DFT results

When Sc2MnNiGa4 (Amm2) is calculated with r2SCAN, the mean Bader charge (Sc) is 1.53 e, the mean Bader charge (Mn) is -0.11 e, the mean Bader charge (Ni) is -0.76 e and the mean Bader charge (Ga) is -0.55 e. We ran r2SCAN on Pd3Sr2Ge (R-3m) and found that its permittivity at 633 nm (ε1) is -5.8 and its permittivity at 633 nm (ε2) is 14. When MnFe (C2/m) is calculated with r2SCAN, the energy of formation is 0.1 eV per atom. When Mn2CaRb3Br9 (P-3m1) is calculated with r2SCAN+U+rVV10 shifted to the HSE06 gap, the refractive index at long wavelengths is 1.80, the electronic permittivity is 3.25, the refractive index at 589 nm is 1.84, the birefringence at long wavelengths is 0.000, the birefringence at 589 nm is 0.000 and the Abbe number is 29. We ran r2SCAN on Al6Cd4O12Te (I-43m) and found that its electron density of states mass is 0.35 m_e, its effective density of conduction states at 300 K is 5.2e+18 per cm³, its distance to the next conduction band is 2.35 eV, its hole mass is 12 m_e, its hole density of states mass is 27 m_e and its effective density of valence states at 300 K is 3.5e+21 per cm³. We ran r2SCAN on TiCrN (P4/nmm) and found that its bulk modulus is 189 GPa. When Sn2Au2Ba (I4/mmm) is calculated with r2SCAN, the states at the Fermi level per eV per atom of its element (Ba 5d) is 0.43, the states at the Fermi level per eV per atom of its element (Au 5d) is 0.10, the states at the Fermi level per eV per atom of its element (Sn 5s) is 0.080 and the states at the Fermi level per eV per atom of its element (Sn 5p) is 0.47. When La2AgF8 (C2/m) is calculated with r2SCAN, the distance to the next valence band of its spin is 0.87 eV. We ran r2SCAN on Ni3Pr2Ge5 (Ibam) and found that its energy of formation is -0.7 eV per atom. We ran r2SCAN on BiSn2Ti8 (C2/m) and found that its energy of formation is -0.3 eV per atom. When Al3Mn4Sc2C3 (C2/c) is calculated with r2SCAN, the field gradient Vzz (Sc) is -1.20 ×10²¹ V/m², the field gradient's asymmetry (Sc) is 0.36, the quadrupole coupling size (Sc) is 6.37 MHz and the highest NQR line (Sc) is 1.35 MHz. We ran r2SCAN on Ga5InLa12 (Immm) and found that its electrons per atom (filled shells, La 5d) is 2.1, its band centre from the Fermi level (filled shells, La 5d) is -1.14 eV, its electrons per atom (filled shells, La 4f) is 0.1, its band centre from the Fermi level (filled shells, La 4f) is -0.74 eV, its electrons per atom (filled shells, In 5s) is 1.3 and its band centre from the Fermi level (filled shells, In 5s) is -5.12 eV.